HfAg₄Au₄ in Cm was studied in DFT-PBEsol, where its ΔEf equals -0.13 eV per atom. Within DFT-HSE06, Au3Ag2 in P4/m (remark: doubtful: it includes the strain energy of another functional's geometry) is found to have a ΔEf of -0.06 eV per atom. SrNi₄In₂ in I4/mcm was studied in r²SCAN+rVV10 (remark: doubtful: it includes the strain energy of another functional's geometry), where its ΔEf equals -0.18 eV per atom. ScPd₄As₂ in P4₂/mnm was studied in r²SCAN-L (remark: doubtful: it includes the strain energy of another functional's geometry), where its ΔEf equals -0.55 eV per atom. Rh₇Co₂ in P-31m was studied in DFT-HSE06 (remark: not the ground state; doubtful: it includes the strain energy of another functional's geometry), where its ΔEf equals -0.08 eV per atom. Within HSE06+D3(BJ), ordered AtBr₂.₅Cl₀.₅ in Cm (remark: doubtful: it relaxed to a cell whose proportions differ from the given one's by over 8%) is found to have a ΔEf of -0.45 eV per atom. Within DFT-HSE06, CaMgGa₃ in I-4m2 (remark: doubtful: it includes the strain energy of another functional's geometry) is found to have a ΔEf of -0.39 eV per atom. Within DFT-HSE06, Ba₄Sr₈Mg₃In in I4mm (remark: doubtful: it includes the strain energy of another functional's geometry) is found to have a ΔEf of -0.09 eV per atom. Within DFT-HSE06, Nb₂Cr₃Mo in R-3m is found to have a ΔEf of 0.57 eV per atom. VAlO₃ in P2₁/m was studied in SCAN+rVV10 (remark: not the ground state; doubtful: it includes the strain energy of another functional's geometry), where its ΔEf equals -2.98 eV per atom. Ti₄RhCo in P4/mmm was studied in DFT-HSE06 (remark: doubtful: it includes the strain energy of another functional's geometry), where its ΔEf equals -0.54 eV per atom. Within r²SCAN+SOC, Mg5AuZn2 in I4/mcm (remark: doubtful: it includes the strain energy of another functional's geometry) is found to have a ΔEf of -0.23 eV per atom. Within DFT-r2SCAN, Y5Pd4In in P4/mmm is found to have a ΔEf of -0.86 eV per atom. Within PET-OMAD-S (machine-learned potential), Zr₆N₆Te₂S in P-31m is found to have a ΔEf of -1.62 eV per atom. SnAu₂F₈ in P-1 was studied in OFR2 (remark: doubtful: it includes the strain energy of another functional's geometry), where its ΔEf equals -1.53 eV per atom. Sc₆TeO₁₂ in R-3 was studied in MACE-MPA-0+D3(BJ) (machine-learned potential), where its ΔEf equals -3.29 eV per atom.